DFT results

GaAsO3 in R3m
functional: PBEsol0+SOC
volume: 12.1 Å³ per atom

Ru8Co in I4/mmm, on the lattice of Fe8Co
functional: r2SCAN
net moment: 0.48 μB per atom

Ag₄TeO₄S in P2₁3, No. 198, at 5 GPa
functional: PBEsol
hole mass (harmonic mean over directions): 4.563 m_e

BaPbUCoO₆ in P4/nmm, No. 129
functional: PBEsol+U
largest spin moment on one atom: 2.551 μB
energy relative to the F-43m order: -17.70 meV/atom

VNb₂Mo₄ in R3m, No. 160
functional: PET-OMAD-S (machine-learned potential)
lowest optical phonon at the zone centre (negative if imaginary): 27.89 cm⁻¹

NaGaAs in C2/m, No. 12
functional: PET-OMat-S (machine-learned potential)
shear modulus (Hill average): 14.20 GPa
Young's modulus (Hill average): 36.98 GPa
Poisson's ratio (Hill average): 0.303
longitudinal speed of sound in a polycrystal: 3.604 km/s
transverse speed of sound in a polycrystal: 1.917 km/s
elastic Debye temperature: 221.0 K

33R-SiC
functional: r2SCAN
mean electron mass: 0.47 electron masses
expt.: SiC (phase not stated): electron mass 0.6 m_e

Sr₂PtAg in R3m, No. 160
functional: PET-MAD-S 1.6 (machine-learned potential)
energy of formation: -0.50 eV per atom

V₂Fe₂PtNi₃ in I4mm, No. 107
functional: PBEsol
net moment: 0.75 μB per atom

Nb2MoIr in Fm-3m
functional: SOGGA11
energy of formation: -0.32 eV per atom

TiCr₃C₂N₂ in C2/m, No. 12
functional: PET-OMat-S (machine-learned potential)
lowest optical phonon at the zone centre (negative if imaginary): 185.6 cm⁻¹

W₂Mo₂CrN₅ in P3m1, No. 156, at 15 GPa
functional: r2SCAN
density of states within about 0.4 eV of the Fermi level: 0.610 states/eV per atom

PbCd₂ZnSe₄ in Cm, No. 8
functional: r2SCAN
volume: 29.0 Å³ per atom

Nb4VRu5 in P4/mmm
functional: PBEsol
volume: 15.0 Å³ per atom

YIrP in P-6m2, No. 187
functional: r2SCAN
bulk modulus: 147 GPa

Li₂BeSi in F-43m, No. 216
functional: r2SCAN
volume: 11.7 Å³ per atom

Hg₂PbS₃ in P-3m1, No. 164
functional: PBEsol
energy of formation: -0.26 eV per atom

Pb4SSe3 in R-3m
functional: r2SCAN
elastic constant C33: 77.93 GPa
elastic constant C44: 45.11 GPa
Poisson's ratio (Hill average): 0.262
longitudinal speed of sound in a polycrystal: 3.431 km/s
transverse speed of sound in a polycrystal: 1.948 km/s
elastic Debye temperature: 210.5 K

PbHgZn₂Se₄ in P3m1, No. 156
functional: r2SCAN
mean electron mass: 0.61 electron masses

Zr₃Ti₃Sn₂Ge in P-62m, No. 189
functional: HISS+SOC
volume: 19.6 Å³ per atom

Mg2Cu3Si-type Mn₂Co₃Ge
functional: HSE12s
calculated band gap: 0.00 eV

tetragonal U₃Si, +2.4% biaxial strain in the (100) plane
functional: PET-MAD-S 1.6 (machine-learned potential)
energy relative to the unstrained cell: 16.57 meV/atom
mean in-plane stress, positive in tension: 5.568 GPa

CsNa₂As in R-3m, No. 166
functional: PET-OMat-S (machine-learned potential)
elastic constant C44: 3.70 GPa
Poisson's ratio (Hill average): 0.232
longitudinal speed of sound in a polycrystal: 2.704 km/s
transverse speed of sound in a polycrystal: 1.597 km/s
elastic Debye temperature: 159.5 K

PdCu₂Te₆ in P-31m, No. 162, +1.5% biaxial strain in the (0001) plane
functional: r2SCAN
density of states within about 0.2 eV of the Fermi level: 0.503 states/eV per atom
energy relative to the unstrained cell: 3.431 meV/atom
mean in-plane stress, positive in tension: 1.621 GPa